HfCs2Br5I (I4mm, no. 107) / r2SCAN / formation energy per atom -1.98 eV atom⁻¹